Simulation summary

metal-insulator-metal stack (amorphous HfO2, Ti3AlC(001) electrodes), Al atom (bonded to 1 N at 2.07 Å and 5 Ti at 2.65 to 3.00 Å; bonded to the added N; in the electrode's outer plane) at interstitial N (0.3 Å outside the electrode's outer plane) in a stack; PBEsol ΔSCF on r2SCAN geometries (remark: atoms' shifts narrowly missed their lab check; one small model of the interface; the stack's own moments are left out; the frozen core made Al's shifts 12% off in test molecules); core-level Al 2p binding-energy shift (relative to the mean line inside the electrode without the defect) 0.09 eV; initial-state part of the Al 2p shift (relative to the mean line inside the electrode without the defect) 0.12 eV; final-state (screening) part of the Al 2p shift (relative to the mean line inside the electrode without the defect) -0.03 eV
metal-insulator-metal stack (amorphous Al2O3, TiN(001) electrodes), Al atom (bonded to 5 O at 1.82 to 2.11 Å and 1 N at 2.00 Å; bonded to the added O; 2.0 Å into the amorphous Al2O3 from the electrode's outer plane) at interstitial O (1.9 Å into the amorphous Al2O3 from the electrode's outer plane) in a stack; r2SCAN ΔSCF (remark: atoms' shifts narrowly missed their lab check; one small model of the interface; the stack has a lower, rebuilt form; includes a wider rearrangement of the stack; the shift's zero is unsure by a few tenths of an eV; the frozen core made Al's shifts 12% off in test molecules); core-level Al 2p binding-energy shift (relative to the mean line 3 to 5.5 Å from the metal in the amorphous Al2O3 without the defect) -0.77 eV
amorphous Al2O3 on an amorphous InGaZnO4 substrate, Al atom (bonded to 4 O at 1.67 to 1.89 Å; 2.7 Å from the defect's centre; 4.1 Å into the amorphous Al2O3 from the interface) at an O vacancy with added N (charge +5; 1.8 Å into the amorphous Al2O3 from the interface) in a stack; PBEsol ΔSCF on HSE06 geometries (remark: atoms' shifts narrowly missed their lab check; one small model of the interface; includes a wider rearrangement of the stack; an unsure alignment; atoms move off their sites; the frozen core made Al's shifts 12% off in test molecules); core-level Al 2p binding-energy shift (relative to the mean line inside the amorphous Al2O3 without the defect) 1.14 eV; initial-state part of the Al 2p shift (relative to the mean line inside the amorphous Al2O3 without the defect) 1.12 eV; final-state (screening) part of the Al 2p shift (relative to the mean line inside the amorphous Al2O3 without the defect) 0.02 eV
C in Fd-3m, Al on C's site next to Ge on C's site, charge +1, atom: Al with 9 C at 1.77 to 2.18 Å and 1 Ge at 2.25 Å, part of the defect; HSE06 ΔSCF on r2SCAN geometries (remark: such values missed their lab check, which had only other elements; one k-point can split like atoms by about 0.3 eV); core-level Al 2p binding-energy shift (relative to Al on C's site at charge -1) 5.20 eV